Computed values

Formula; Symmetry; System; Method; Remark; Result
Ru; P6_3/mmc; Mo impurity; RPBE on r2SCAN geometries; the same calculation in r2SCAN missed its lab check on differences between solutes; activation energy for vacancy-mediated diffusion at equilibrium, referenced to the most stable site 4.77 eV
reaction 31 Ni(Me-amd)2(g) + 12 SiH4(g) → Ni31Si12(s) + 62 CH3NC(CH3)NCH2(g) + 55 H2(g); -; Me-amd: N,N'-dimethylacetamidinate; ωB97M(2) with measured sublimation enthalpies and rev-vdW-DF2's formation energy of the solid; the same calculation in ωB97M-V missed its lab check; ΔH_298K for the reaction 48.08 eV